First-principles data

PBEsol predicts that HgSc2Se4 (P-42m, No. 111) has a lowest q = 0 optical phonon frequency ν_opt (minus sign if imaginary) of 21.26 1/cm. rigid-ion Morse (force field) predicts that ordered Sr0.5Ca0.5O (I4_1/amd, No. 141) has a lowest q = 0 optical phonon frequency ν_opt (minus sign if imaginary) of 109.9 1/cm. PET-OMAD-S (machine-learned potential) predicts that ScTaP2 (I4_1/amd, No. 141) has a lowest q = 0 optical phonon frequency ν_opt (minus sign if imaginary) of -84.82 1/cm. PBEsol predicts that VMnGa (I4mm, No. 107) (+0.75% [001] uniaxial strain) has a lowest q = 0 optical phonon frequency ν_opt (minus sign if imaginary) of 185.8 1/cm. PBEsol gives SrAl2P2 (R-3m, No. 166) (at the lattice parameters of SrIn2P2) a lowest q = 0 optical phonon frequency ν_opt (minus sign if imaginary) of 99.58 1/cm. HSE06 predicts that W3Cr5 (P4/mmm) has a lowest q = 0 optical phonon frequency ν_opt (minus sign if imaginary) of 72.01 1/cm. MACE-MPA-0 (machine-learned potential) gives MgLaNO (P4/mmm, No. 123) a lowest q = 0 optical phonon frequency ν_opt (minus sign if imaginary) of -253.3 1/cm. GFN1-xTB (tight binding) gives HfIn3N4 (Pm-3m, No. 221) a lowest q = 0 optical phonon frequency ν_opt (minus sign if imaginary) of -195.9 1/cm. PBEsol gives Cs2KCuF6 (Fm-3m) (-2.4% biaxial strain in the (111) plane) a lowest q = 0 optical phonon frequency ν_opt (minus sign if imaginary) of 60.79 1/cm. r2SCAN gives tetragonal BaMoO4 ((001)-plane biaxial strain: +1.5%) a lowest q = 0 optical phonon frequency ν_opt (minus sign if imaginary) of 80.17 1/cm, an orientationally averaged electronic relative permittivity εr,∞ of 3.351, a polarization-averaged long-wavelength refractive index of 1.831 and a birefringence n∥ − n⊥ relative to the optic axis of -0.007. PET-OMat-S (machine-learned potential) predicts that KHClI (Pm, No. 6) has a lowest q = 0 optical phonon frequency ν_opt (minus sign if imaginary) of 48.11 1/cm. HISS+SOC predicts that ScAgS2 (P3m1, No. 156) has a lowest q = 0 optical phonon frequency ν_opt (minus sign if imaginary) of 43.76 1/cm. LDA predicts that PdIn2 (Fm-3m, No. 225) has a lowest q = 0 optical phonon frequency ν_opt (minus sign if imaginary) of 135.1 1/cm. r2SCAN gives Hg4BeSeTe4 (R3m, No. 160) a lowest q = 0 optical phonon frequency ν_opt (minus sign if imaginary) of 15.06 1/cm. HSE06 gives In4NAs3 (Amm2, No. 38) ((001)-plane biaxial strain: -1.5%) a lowest q = 0 optical phonon frequency ν_opt (minus sign if imaginary) of 37.76 1/cm. PET-MAD-S 1.6+D3(BJ) (machine-learned potential) gives AuGaTe2 (I-42d, No. 122) (at the lattice parameters of AuInTe2) a lowest q = 0 optical phonon frequency ν_opt (minus sign if imaginary) of 13.83 1/cm. r2SCAN gives KMgBiCl6 (P312, No. 149) a lowest q = 0 optical phonon frequency ν_opt (minus sign if imaginary) of 33.60 1/cm, an orientationally averaged electronic relative permittivity εr,∞ of 2.887, a polarization-averaged long-wavelength refractive index of 1.699 and a birefringence n∥ − n⊥ relative to the optic axis of -0.135. SevenNet-0 (machine-learned potential) gives K3HF2 (Immm, No. 71) a lowest q = 0 optical phonon frequency ν_opt (minus sign if imaginary) of 92.52 1/cm. r2SCAN gives ScIn3GaN5 (R3m) a lowest q = 0 optical phonon frequency ν_opt (minus sign if imaginary) of 51.90 1/cm. r2SCAN gives Ca2FeCo3Si2P2 (C2, No. 5) a lowest q = 0 optical phonon frequency ν_opt (minus sign if imaginary) of 174.3 1/cm. PET-OMat-S (machine-learned potential) predicts that ordered Hf2Ge0.5Si0.5 (I422, No. 97) has a lowest q = 0 optical phonon frequency ν_opt (minus sign if imaginary) of 96.33 1/cm. PBEsol gives BaMgAl3 (I-4m2, No. 119) (uniaxial [100] strain of +2%, laterally clamped) a lowest q = 0 optical phonon frequency ν_opt (minus sign if imaginary) of 103.6 1/cm. MACE-MPA-0 (machine-learned potential) predicts that TaTi2C (P6_3/mmc, No. 194) has a lowest q = 0 optical phonon frequency ν_opt (minus sign if imaginary) of 23.62 1/cm. PET-OMat-S (machine-learned potential) predicts that Pd2In3 (P-3m1, No. 164) (+1% [11-20] uniaxial strain) has a lowest q = 0 optical phonon frequency ν_opt (minus sign if imaginary) of 75.77 1/cm.